First-principles data

Gd<sub>3</sub>Mg<sub>2</sub>AlSi<sub>2</sub>O<sub>12</sub> (space group I4<sub>1</sub>/acd, tetragonal) by DFT (r2SCAN) => mass per unit volume 5.82 g/cm3, formation energy ΔE<sub>cp</sub> relative to the most competing phases -11 meV per atom, cohesive energy per atom 6.54 eV per atom
anti-Ruddlesden-Popper Sr<sub>4</sub>P<sub>2</sub>O (103) surface by DFT (r2SCAN) => surface energy 0.74 J m-2
RbAlTe<sub>2</sub> (space group I4/mcm, tetragonal) by hybrid DFT (HSE06) => calculated lowest direct bandgap 2.72 eV, calculated E<sub>g</sub> (with SOC) 2.30 eV
MnGa<sub>3</sub>Nb<sub>11</sub>WO<sub>36</sub> (space group P1, triclinic) by DFT (r2SCAN) => calculated energy gap 1.48 eV
Mg2InPSe2 (space group Imm2) by hybrid DFT (HSE06) => valence-band N<sub>v</sub>*K* at the HSE06 level 1.9, minimum effective mass of holes over all directions at the HSE06 level 0.72 m_e, largest principal hole effective mass (HSE06) 1.47 m_e, minimum vertical separation between the two highest valence bands near the VBM (HSE06) 0.04 eV, assured HSE06 complexity factor for holes 1.9, assured hole DOS mass m<sub>dh</sub> calculated with the HSE06 hybrid functional 1.43 m_e
Hg3BeTe4 (space group P-43m) by hybrid DFT (HSE06) => calculated lowest direct bandgap 0.93 eV
Na<sub>2</sub>BiNbO<sub>6</sub> (space group R3, rhombohedral) by DFT (r2SCAN) => formation energy -1.97 eV per atom
Na<sub>2</sub>PtO<sub>2</sub> (space group Immm, orthorhombic), substitutional nitrogen impurity at the oxygen site by r²SCAN, against HSE06's band edges => donor level below the CBM 2.54 eV, dopant acceptor level above the VBM 1.99 eV, deepest defect transition level, from the nearer of the VBM and CBM 1.10 eV
Ta3NbNi2 (space group Cmmm), (131) surface, no spin by DFT (r2SCAN) => surface energy 2.70 J m-2
La<sub>2</sub>LuGa<sub>4</sub>AlO<sub>12</sub> (space group I4<sub>1</sub>/acd, tetragonal) by DFT (r2SCAN) => V/N 12.1 Å³ per atom
CuMg<sub>15</sub>Ni<sub>16</sub>O<sub>32</sub> (space group I4/mmm, tetragonal) by hybrid DFT (HSE06) => V/N 9.2 Å³ per atom
K<sub>3</sub>BP<sub>2</sub> (space group P4/mbm, tetragonal) by hybrid DFT (HSE06) => calculated energy gap 1.72 eV
Fe<sub>5</sub>Co<sub>4</sub> (112) surface (space group I4/mmm, tetragonal) by DFT (r2SCAN) => surface energy 2.81 J m-2
Mg2Ta2Mo3N8 (space group Cmcm), (011) surface by DFT (r2SCAN) => surface energy 2.56 J m-2
In<sub>3</sub>AsSe<sub>3</sub> (310) surface (space group Cm, monoclinic) by r²SCAN+rVV10 => surface energy 0.58 J m-2
AcB6 (space group P-6m2) by DFT (r2SCAN) (remark: the magnetic order is undecided) => magnetic moment per atom 0.05 μB/atom